First-principles data

(101)-oriented α-cristobalite SiO2 capped with 4.9 NH2 per nm² of surface, reaction Mo(CO)6 → MoC6O6(NH2)* (in which the surface's Si-N bond parts, with what it took from the surface in brackets), cell footprint 1.63 nm², gas pressure set to 10 Pa | transition-state theory on optB88-vdW//r2SCAN+rVV10 (remark: r2SCAN+rVV10 missed its lab check on sticking probabilities; the product can fall back, so it assumes a further step that takes 1 s; the slab has a lower form; the surface is metastable, as it has a lower form; with estimated vibrations) | log10 of the net rate per site in s⁻¹, ignoring competing reactions (150 °C): -11.9 | log10 of the net rate per site in s⁻¹, ignoring competing reactions (250 °C): -9.7 | log10 of the net rate per site in s⁻¹, ignoring competing reactions (350 °C): -9.5 | log10 of the net rate per site in s⁻¹, ignoring competing reactions (450 °C): -10.0
a-HfO2 surface covered with fluorine at 6.7 atoms/nm², reaction HfCl4 → HfCl3* + Cl* at a full inhibitor layer of aniline (bound by aniline → aniline*; 3.3 per nm²), less one molecule per cell,, cell footprint 1.19 nm², gas pressure set to 10 Pa | transition-state theory on ωB97M-V//r2SCAN+rVV10 (remark: not checked against measurements; a lower path may exist; from a constrained structure, not a true saddle; in the adsorbed product the ligand only bridges to the surface; one patch of a glass that a learned potential made; the product can fall back, so it assumes a further step that takes 1 s; the rate leaves out the wait in a deeper state, so may be far too fast; the slab has a lower form; the top may be a constrained point on the way into the layer; the top of the way in, as none of the reaction's own was located; with estimated vibrations) | log10 of the net rate per site in s⁻¹, ignoring competing reactions (150 °C): 4.1 | log10 of the net rate per site in s⁻¹, ignoring competing reactions (250 °C): 4.0 | log10 of the net rate per site in s⁻¹, ignoring competing reactions (350 °C): 2.2